First-principles data

PET-OMat-S (machine-learned potential) run on TiIrSi2 (Pmc21) finished: bulk elastic modulus = 173 GPa
PBEsol run on monoclinic PbMg (No. 12), (100) surface plane, slab thickness = 16.4 Å finished: work function φ = 3.76 eV
r2SCAN run on monoclinic Sn₂Pb₄SeSTe₄ (No. 8) (remark: doubtful: the cell and its end members may not have kept one structure) finished: mixing energy relative to Pb₂SnSeTe₂ and Pb₂SnSTe₂ in the Cm structure = 0.956 meV/atom
PBE run on rhombohedral PtPdTe₂ (No. 160), (112̄0) surface plane, slab thickness = 4.0 Å finished: electron affinity = 4.96 eV
LDA run on orthorhombic GaAu (No. 62), (100) surface plane, slab thickness = 6.2 Å finished: work function φ = 4.65 eV
GFN1-xTB (tight binding) run on trigonal HfSi₃C₄ (No. 156) finished: theoretical band gap E_g = 1.15 eV
HSE06@PBE run on MgZnO2 (Cm), (010) surface, 6.6 Å film finished: theoretical band gap E_g = 3.81 eV; vs experiment: Mg0.5Zn0.5O (alloy): band gap 4.5 eV (film)
vdW-DF-cx run on orthorhombic Ge₂N₂O (No. 36) finished: theoretical band gap E_g = 2.61 eV